Calculated properties

Calculations on a (11-20) slab of rhombohedral titanium indium sulfide Ti3InS6 [No. 148] (t_film = 11.6 Å) with TM (remark: doubtful: it includes the strain energy of another functional's geometry) yield an E_surf of 0.50 J m-2.

Calculations on a (10-10) slab of trigonal francium thorium iodide Fr2ThI6 [No. 164] (t_film = 7.3 Å) with PBEsol yield an E_surf of 0.07 J m-2.

With LDA, we obtain for a (001) slab of tetragonal Mg-Ag-Bi compound MgAgBi [No. 129] (t_film = 13.7 Å) (remark: doubtful: it includes the strain energy of another functional's geometry) an E_surf of 0.43 J m-2.

Calculations on a (110) slab of orthorhombic silver tin titanium sulfide Ag2SnTiS4 [No. 31] (t_film = 10.5 Å) with PET-OMat-S (machine-learned potential) yield an E_surf of 0.09 J m-2.

Calculations on a (010) slab of monoclinic W-Ni compound W4Ni3 [No. 8] (t_film = 5.3 Å) with HSE06 (remark: doubtful: it includes the strain energy of another functional's geometry) yield an E_surf of 2.60 J m-2.

Calculations on a (100) slab of tetragonal cadmium mercury telluride CdHg2Te3 [No. 119] (t_film = 9.2 Å) with HSE06 (remark: doubtful: it includes the strain energy of another functional's geometry) yield an E_surf of 0.16 J m-2.

Calculations on a (10-11) slab of rhombohedral Ti-Pd-Cu-Zn compound Ti2PdCu2Zn2 [No. 166] (t_film = 3.6 Å) with HISS (remark: doubtful: it includes the strain energy of another functional's geometry) yield an E_surf of 1.51 J m-2.

With LDA, we obtain for a (001) slab of tetragonal hafnium titanium nitride HfTiN2 [No. 141] (t_film = 6.5 Å) an E_surf of 1.88 J m-2.

Calculations on the (010) surface of alpha-OsP4 [P21/c] (9.3 Å film) with MACE-MPA-0 (machine-learned potential) yield an E_surf of 1.42 J m-2.

With r²SCAN, we obtain for a (001) slab of tetragonal O4SeSr [No. 88] (t_film = 6.1 Å) an E_surf of 0.48 J m-2.

Calculations on the (100) surface of Hf2Mo3Si4 [P21/c] (12.5 Å film) with r²SCAN yield an E_surf of 2.01 J m-2.

With PBEsol, we obtain for the (100) surface of CuCd2InS4 [I-42m] (11.3 Å film) an E_surf of 0.94 J m-2.

Calculations on a (101) slab of tetragonal W-Mo compound W6Mo [No. 139] (t_film = 9.4 Å) with PBEsol yield an E_surf of 4.18 J m-2.

With r²SCAN+rVV10, we obtain for a (0001) slab of hexagonal Co-Pt-Ni compound Co3PtNi3 [No. 176] (t_film = 10.2 Å) (remark: doubtful: it includes the strain energy of another functional's geometry) an E_surf of 2.40 J m-2.

With HSE06, we obtain for a (100) slab of tetragonal barium lanthanum iron oxide BaLaFeO4 [No. 107] (t_film = 3.8 Å) (remark: doubtful: it includes the strain energy of another functional's geometry) an E_surf of 0.64 J m-2.

Calculations on a (110) slab of tetragonal Sr-Mg-Zn compound Sr2MgZn [No. 123] (t_film = 5.5 Å) with PBEsol yield an E_surf of 0.52 J m-2.